Calculated properties

ordered Ag3In0.5Ga0.5 [P4/mmm, No. 123] by r²SCAN => silver 4d occupation number per atom 9.8, mean energy of the filled silver 4d states measured from the Fermi level -5.10 eV, indium 5s occupation number per atom 1.4, mean energy of the filled indium 5s states measured from the Fermi level -5.99 eV, indium 5p occupation number per atom 2.5, mean energy of the filled indium 5p states measured from the Fermi level -3.41 eV
W8Fe [I4/mmm, No. 139] by r²SCAN => tungsten 5d occupation number per atom 5.0, mean energy of the filled tungsten 5d states measured from the Fermi level -3.06 eV, iron 3d occupation number per atom 6.6, mean energy of the filled iron 3d states measured from the Fermi level -2.96 eV
Mn2TeO6 [Pbcm, No. 57] by r2SCAN+U => oxygen 2p occupation number per atom 5.0, occupied O 2p band centre relative to the VBM -4.08 eV
Au6AlSn [C2/m, No. 12] by r²SCAN => tin 5p occupation number per atom 2.6, mean energy of the filled tin 5p states measured from the Fermi level -4.15 eV
K2PdBi2 [Cmcm, No. 63] by r2SCAN+rVV10 => bismuth 6p occupation number per atom 3.7, occupied Bi 6p band centre relative to the VBM -1.70 eV
Mg3Ni9GeC2 [P-3m1, No. 164] by r²SCAN => carbon 2p occupation number per atom 3.6, mean energy of the filled carbon 2p states measured from the Fermi level -5.89 eV
Y5Si3 [I4/mcm, No. 140] by r²SCAN => yttrium 4d occupation number per atom 2.1, mean energy of the filled yttrium 4d states measured from the Fermi level -1.86 eV, silicon 3p occupation number per atom 3.1, mean energy of the filled silicon 3p states measured from the Fermi level -2.42 eV
MnRuSi2 [Pmma, No. 51] by r²SCAN => manganese 3d occupation number per atom 6.2, mean energy of the filled manganese 3d states measured from the Fermi level -1.86 eV, ruthenium 4d occupation number per atom 7.6, mean energy of the filled ruthenium 4d states measured from the Fermi level -3.33 eV, silicon 3p occupation number per atom 2.7, mean energy of the filled silicon 3p states measured from the Fermi level -5.21 eV
Ni3Zn2Sn2 [R3m, No. 160] by r²SCAN => tin 5p occupation number per atom 3.3, mean energy of the filled tin 5p states measured from the Fermi level -4.04 eV
BaSrLaWO6 [P222, No. 16] by r2SCAN+U => barium 5p occupation number per atom 5.9, occupied Ba 5p band centre relative to the VBM -13.21 eV, lanthanum 5d occupation number per atom 1.3, occupied La 5d band centre relative to the VBM -4.51 eV, lanthanum 4f occupation number per atom 0.3, occupied La 4f band centre relative to the VBM -3.54 eV
PbSn2I6 [R-3m, No. 166] by r2SCAN+rVV10 => lead 6s occupation number per atom 2.0, occupied Pb 6s band centre relative to the VBM -7.32 eV, lead 6p occupation number per atom 1.6, tin 5s occupation number per atom 2.0, occupied Sn 5s band centre relative to the VBM -5.38 eV, tin 5p occupation number per atom 1.7
La8NiIr3Au4 [R-3m, No. 166] by r²SCAN => lanthanum 5d occupation number per atom 2.1, mean energy of the filled lanthanum 5d states measured from the Fermi level -2.50 eV, lanthanum 4f occupation number per atom 0.2, mean energy of the filled lanthanum 4f states measured from the Fermi level -2.15 eV, nickel 3d occupation number per atom 8.9, mean energy of the filled nickel 3d states measured from the Fermi level -1.83 eV
C24H28I2N4Pd [P-1] by r2SCAN+rVV10 => nitrogen 2p occupation number per atom 3.0, occupied N 2p band centre relative to the VBM -6.24 eV, hydrogen 1s occupation number per atom 0.7, occupied H 1s band centre relative to the VBM -5.83 eV, palladium 4d occupation number per atom 9.0, occupied Pd 4d band centre relative to the VBM -1.88 eV
LaAl(PO4)2 [P-3, No. 147] by r²SCAN => lanthanum 5d occupation number per atom 1.0, occupied La 5d band centre relative to the VBM -2.67 eV, lanthanum 4f occupation number per atom 0.2, occupied La 4f band centre relative to the VBM -1.53 eV, aluminum 3p occupation number per atom 0.7, occupied Al 3p band centre relative to the VBM -5.62 eV
Ba2PdZn3Ga4 [P-4m2, No. 115] by r²SCAN => barium 5p occupation number per atom 6.0, mean energy of the filled barium 5p states measured from the Fermi level -13.40 eV, palladium 4d occupation number per atom 9.4, mean energy of the filled palladium 4d states measured from the Fermi level -3.15 eV, zinc 3d occupation number per atom 10, mean energy of the filled zinc 3d states measured from the Fermi level -7.34 eV
K3LaF7 [Cm, No. 8] by r²SCAN => fluorine 2p occupation number per atom 5.6, mean energy of the filled fluorine 2p states measured from the Fermi level -1.39 eV